Computed values

A vanadium atom occupying a Sn lattice site (site 2 of 2) in orthorhombic HfSn₃O₈ (C222, no. 21) (1 in 12) was studied in LDA+U, where its total spin magnetic moment of the cell equals 1 μ_B and its largest atomic spin magnetic moment equals 0.976 μ_B.
Within DFT (r2SCAN), V_Se× (site 4 of 5) in monoclinic ordered HfSnS₁.₅Se₂.₅ (Pm, no. 6) (24-atom cell) (remark: doubtful) is found to have a total spin magnetic moment of the cell of 0.222 μ_B and a largest atomic spin magnetic moment of 0.048 μ_B.
V_Se× (next to 3 Hf) in trigonal HfSn₂S₄Se₂ (P3m1, no. 156) (36-atom cell) was studied in DFT (PBE) (remark: doubtful: the moment doesn't fit the electron count, so bands are partly filled on this k-mesh), where its total spin magnetic moment of the cell equals 0.666 μ_B and its largest atomic spin magnetic moment equals 0.216 μ_B.
V_As× (site 2 of 2) in monoclinic ordered AlSb₀.₂₅P₀.₂₅As₀.₅ (Pm, no. 6) (32-atom cell) was studied in DFT (PBEsol) (remark: doubtful: the moment doesn't fit the electron count, so bands are partly filled on this k-mesh), where its total spin magnetic moment of the cell equals 0.702 μ_B and its largest atomic spin magnetic moment equals 0.056 μ_B.
Nb_Hf in tetragonal hafnium oxide (HfO₂) (P4₂/nmc, no. 137) (1 in 8) was studied in DFT (PBEsol), where its total spin magnetic moment of the cell equals 1 μ_B and its largest atomic spin magnetic moment equals 0.752 μ_B.
N_O in hexagonal germanium dioxide (16.7% N) was studied in optB88-vdW, where its total spin magnetic moment of the cell equals 1 μ_B and its largest atomic spin magnetic moment equals 0.779 μ_B.
V_Si× in beta-yttrium disilicate (C2/m, no. 12) (33-atom cell) was studied in DFT (PBEsol), where its total spin magnetic moment of the cell equals 2 μ_B and its largest atomic spin magnetic moment equals 0.789 μ_B.
Within r2SCAN+rVV10, a neutral Mg vacancy in brucite H2MgO2 (P-3m1) (45-atom cell) is found to have a total spin magnetic moment of the cell of 2 μ_B and a largest atomic spin magnetic moment of 0.092 μ_B.
N_O (site 3 of 3) in orthorhombic tantalum pentoxide (Ta₂O₅) (Pmmn, no. 59) (10% N) was studied in DFT (PBE) (remark: doubtful: the moment doesn't fit the electron count, so bands are partly filled on this k-mesh), where its total spin magnetic moment of the cell equals 0.716 μ_B and its largest atomic spin magnetic moment equals 0.195 μ_B.
Within DFT (r2SCAN), B substituting for Si (site 2 of 2) in GeSi3O8 (P-4) (1 in 6) is found to have a total spin magnetic moment of the cell of 1 μ_B and a largest atomic spin magnetic moment of 0.190 μ_B.
Fᵢ× in orthorhombic LiLa₄CuO₈ (Cmmm, no. 65) (28-atom cell) was studied in LDA+U, where its total spin magnetic moment of the cell equals 1 μ_B and its largest atomic spin magnetic moment equals 0.141 μ_B.
Pb_Al (next to 1 As and 3 Sb) in trigonal Al₃BiAsSb (P3m1, no. 156) (1 in 12) was studied in DFT (r2SCAN) (remark: doubtful: the moment doesn't fit the electron count, so bands are partly filled on this k-mesh), where its total spin magnetic moment of the cell equals 0.554 μ_B and its largest atomic spin magnetic moment equals 0.056 μ_B.